Compound & Case & Theory & Remark & Result \\
\hline
amorphous SiO2 with 4.1 OH per nm² & reaction [C2H5O]* + MoOCl4 → Cl* + [C2H5O]MoOCl3 at a full inhibitor layer of ethanol (bound by EtOH + OH* → C2H5O* + H2O; 3.4 per nm²), less one molecule per cell,, 1.45 nm² cell & r2SCAN+rVV10 & one patch of a glass that a learned potential made; the slab has a lower form & Bader charge of the reacting Si atom at the transition state 3.31 e; Bader charge of the reacting O atom at the transition state -1.28 e; Bader charge of the reacting Mo atom at the transition state 2.49 e; Bader charge of the reacting Cl atom at the transition state -0.63 e \\
a-Si$_3$N$_4$ with 4.3 NH$_2$/nm² and 4.3 NH/nm² & reaction SiMe3(NHSiMe3) → hmds* + H* (by N-H scission, opening one of the surface's Si-N bonds; SiMe3(NHSiMe3) = hexamethyldisilazane), lateral cell area: 1.16 nm² & r2SCAN+rVV10 & one patch of a glass that a learned potential made; the saddle covers only part of the step; the slab has a lower form & Bader charge of the reacting Si atom at the transition state 3.11 e; Bader charge of the reacting H atom at the transition state 0.45 e \\